Simulation summary

Q: What does DFT (PBEsol) give for rhombohedral AuPd<sub>8</sub>Ca<sub>3</sub> in R3m?
A: The density of states within about 0.4 eV of the Fermi level is 0.547 states/eV per atom.

Q: What does BEEF-vdW give for monoclinic ordered Ba<sub>0.5</sub>Ca<sub>0.5</sub>ZnSn in Cm (remark: doubtful: it includes the strain energy of another functional's geometry)?
A: The energy of mixing from CaZnSn and BaZnSn in the P63mc structure is 5.712 meV/atom.